DFT results

- trigonal SrMg2Bi2(0001) on top of trigonal silica(10-11), coincidence cell 3: r2SCAN+rVV10 minimum interfacial distance 1.84 Å
- Fm-3m Ag(100) on Ibam SiSe2(110): r2SCAN+rVV10 (remark: this method failed a lab check: work of separation) work of separation W_sep 0.407 J/m2
- phoenicochroite (CrPb2O5): r2SCAN+rVV10 modulus of rigidity 19 GPa, Young's modulus (Y) 49 GPa
- cubic cadmium selenide (110) on top of trigonal boron oxide (01-11): r2SCAN+rVV10 with HSE06 band edges valence-band edge of the film above that of the substrate 3.71 eV, conduction-band edge of the film above that of the substrate -3.42 eV
- tetragonal CoPt(100)/cubic lanthanum aluminate (110) interface: r2SCAN+rVV10 with HSE06 band edges (remark: this method failed a lab check: a barrier's change between two metals on one substrate) Schottky barrier to the conduction band 1.46 eV, Schottky barrier to the valence band 3.41 eV
- AlOF (#62): r2SCAN modulus of rigidity 60 GPa, Young's modulus (Y) 158 GPa
- orthorhombic Si2CN4(100) on top of cubic lead telluride (100), coincidence cell 2: r2SCAN+rVV10 work of separation W_sep 0.674 J/m2, minimum interfacial distance 2.34 Å, potential step due to the interface dipole 0.494 eV
- single-layer zirconium triselenide/palladium(111) interface: r2SCAN+rVV10 (remark: the sheet didn't stay whole) W_ad (unrelaxed) 1.78 J/m2, vertical distance between the monolayer and the surface 2.24 Å, work function Φ of the contact 5.36 eV, sheet-induced vacuum level shift -0.370 eV
- hexagonal nickel arsenide (10-10) on top of rhombohedral nickel subsulfide (21-31): r2SCAN+rVV10 work of separation W_sep 0.923 J/m2, minimum interfacial distance 2.24 Å, contact potential difference -0.263 eV
- monoclinic niobium diarsenide (20-1) on top of C49 zirconium disilicide (001), coincidence cell 3: r2SCAN+rVV10 work of separation W_sep 1.88 J/m2, minimum interfacial distance 2.32 Å, contact potential difference 0.635 eV
- MoN on InP(110): r2SCAN with HSE06 band edges (remark: this method failed a lab check: a barrier's change between two contacts on one III–V crystal; this method failed a lab check: a barrier's change between two nitrides or other such compounds on Si or Ge) Schottky barrier to the conduction band 0.340 eV, Schottky barrier to the valence band 0.996 eV
- kesterite-type CZTS(100) on top of cubic strontium titanate (100): r2SCAN+rVV10 work of separation W_sep 0.462 J/m2, minimum interfacial distance 1.67 Å, potential step due to the interface dipole 0.939 eV
- tetragonal zinc phosphide (101) on top of hexagonal SrIn2P2(0001): r2SCAN+rVV10 work of separation W_sep 1.01 J/m2, minimum interfacial distance 2.57 Å, potential step due to the interface dipole 0.0327 eV
- single-layer germanium monosulfide/platinum ditelluride interface: r2SCAN+rVV10 W_ad (unrelaxed) 0.333 J/m2, vertical distance between the monolayer and the surface 3.20 Å, work function Φ of the contact 4.39 eV, sheet-induced vacuum level shift -0.0213 eV
- R-3c NdAlO3(11-20) on F-43m ZnTe(110): r2SCAN+rVV10 work of separation W_sep 0.707 J/m2, minimum interfacial distance 1.98 Å, potential step due to the interface dipole -0.571 eV
- NaCl-type sodium iodide (110) on top of orthorhombic dicalcium stannide (100): r2SCAN+rVV10 work of separation W_sep 0.543 J/m2, minimum interfacial distance 3.08 Å, potential step due to the interface dipole 0.444 eV
- hexagonal molybdenum diselenide (0001) on top of orthorhombic perovskite barium titanate (100): r2SCAN+rVV10 with HSE06 band edges valence-band edge of the film above that of the substrate 1.70 eV, conduction-band edge of the film above that of the substrate -0.411 eV
- MgCu2-type ZrW2(110) on top of cubic titanium nitride (100): r2SCAN+rVV10 work of separation W_sep 3.00 J/m2, minimum interfacial distance 2.09 Å, contact potential difference 1.30 eV
- cubic barium stannate (100) on top of cubic barium zirconate (100): r2SCAN+rVV10 with HSE06 band edges valence-band edge of the film above that of the substrate -0.253 eV, conduction-band edge of the film above that of the substrate -2.35 eV
- 3C-Ag(111) on top of rhombohedral zinc metatitanate (0001): r2SCAN+rVV10 minimum interfacial distance 2.64 Å, potential step due to the interface dipole 0.0429 eV
- cubic lithium telluride (110) on top of cubic barium sulfide (100), coincidence cell 2: r2SCAN+rVV10 work of separation W_sep 0.421 J/m2, minimum interfacial distance 2.36 Å, potential step due to the interface dipole 0.808 eV
- hexagonal CaTa4O11(10-12) on top of sulvanite-type copper tantalum telluride (110): r2SCAN+rVV10 work of separation W_sep 0.750 J/m2, minimum interfacial distance 1.95 Å, potential step due to the interface dipole 0.399 eV
- I4/mmm In(110) on Fm-3m Li2Te(111): r2SCAN+rVV10 minimum interfacial distance 3.00 Å, potential step due to the interface dipole 0.691 eV
- MnNi7 (Fm-3m): r2SCAN B_0 205 GPa